Within DFT-HSE06, Ca$_{3}$W$_{2}$N$_{6}$ (space group #139) (-3.6% biaxial strain in the (001) plane) is found to have a volume of 12.9 Å³ per atom.
Ga$_{2}$BAlN$_{3}$P (space group #6) was studied in PBEsol+D3(BJ), where its electron effective mass equals 0.24 electron masses.
Within DFT-PBEsol, Ba$_{2}$Zn$_{3}$Si (space group #187) is found to have a density of states within about 0.2 eV of the Fermi level of 0.585 states/eV per atom, a shear modulus (Hill average) of 14.59 GPa, a Young's modulus (Hill average) of 39.09 GPa, an elastic constant C11 of 72.79 GPa, an elastic constant C12 of 33.10 GPa and an elastic constant C13 of 26.59 GPa.
YCu$_{4}$Al$_{2}$ (space group #139) was studied in DFT-r2SCAN, where its phonon-limited resistivity at 300 K equals 14.9 μΩ cm.
AlLa$_{2}$ (space group #15) was studied in DFT-PBEsol, where its volume equals 27.8 Å³ per atom.
LaZnPO (space group #166) was studied in SCAN+rVV10 (remark: doubtful: it includes the strain energy of another functional's geometry), where its formation energy equals -2.13 eV per atom.
Ca$_{2}$Al$_{2}$Se$_{5}$ (space group #46) was studied in DFT-PBEsol, where its electron effective mass equals 0.42 electron masses.
YIrInGa$_{4}$ (space group #123) was studied in DFT (LDA) (remark: doubtful: it includes the strain energy of another functional's geometry), where its formation energy equals -0.56 eV per atom.
Within HSE12, LaRh$_{2}$PdB (space group #123) is found to have a calculated band gap of 0.00 eV.
Li$_{3}$Cu$_{2}$ (space group #69) was studied in PET-MAD-S 1.6 (machine-learned potential), where its volume equals 15.0 Å³ per atom.
Within DFT-HSE06, K2NaTa3O9 (space group P-3m1) is found to have a volume of 12.5 Å³ per atom.
Within DFT-r2SCAN, Sr$_{2}$La$_{2}$O$_{2}$Te$_{3}$ (space group #12) is found to have an electron effective mass of 0.52 electron masses.
Ca$_{5}$Bi$_{2}$O$_{2}$ (space group #123) was studied in r2SCAN0, where its volume equals 24.0 Å³ per atom.
Within DFT-PBEsol, PdIn$_{2}$SnBi (space group #156) is found to have a density of states within about 0.2 eV of the Fermi level of 0.447 states/eV per atom.
BaAu3Ag2 (space group P6/mmm) was studied in DFT-HSE06, where its bulk modulus equals 73 GPa.
Ca2Cd3Se4Te (space group Cm) was studied in DFT-r2SCAN (remark: doubtful: the cell and its end members may not have kept one structure), where its energy of mixing from Ca5Se4Te and Cd5Se4Te in the I4/m structure equals 11.24 meV/atom.